DFT results

1. SiMe3(NMe2) adsorbed on fluorinated anatase TiO2(001), with 4.7 terminal F per nm², coverage 0.78 per nm², intact: r2SCAN+rVV10 (remark: the real surface's reconstruction is left out) closest bonding distance of adsorbate N to surface Ti 2.24 Å, largest adsorption-induced change in Si-N bond length 0.095 Å, largest adsorption-induced change in C-N bond length 0.044 Å, largest adsorption-induced change in C-H bond length -0.010 Å
2. NH₂ adsorbed on Ti₅Si₃(0001) exposing both Si and Ti atoms: rev-vdW-DF2 (remark: the program warned about an electronic state) shortest interfacial N–Ti bond, adsorbate N to surface Ti 2.12 Å, N-H bond length of the adsorbed species 1.04 Å